{"formula": "F-43m ZnSe(100) on I-42m Cu2CdGeSe4(001)", "xc": "r2SCAN+rVV10 with HSE06 band edges", "valence band lineup (film measured from the substrate) [eV]": 0.0128, "conduction band lineup (film measured from the substrate) [eV]": 1.53}
{"formula": "La2Zr2O7 (110)/YAlO3 (100) heterostructure, coincidence cell 2", "xc": "r2SCAN+rVV10 with HSE06 band edges", "valence band lineup (film measured from the substrate) [eV]": 0.958, "conduction band lineup (film measured from the substrate) [eV]": -0.851}
{"formula": "RbTmO2 (10-14)/Ta3N5 (001) junction", "xc": "r2SCAN+rVV10", "work of interfacial separation [J/m2]": 1.57, "shortest nearest-neighbor distance across the interface [angstrom]": 1.96, "interfacial dipole [eV]": -2.62}
{"formula": "MgF2 (101)/cubic CdSe (110) junction, coincidence cell 2", "xc": "r2SCAN+rVV10", "work of interfacial separation [J/m2]": 0.281, "shortest nearest-neighbor distance across the interface [angstrom]": 2.40, "interfacial dipole [eV]": -0.116}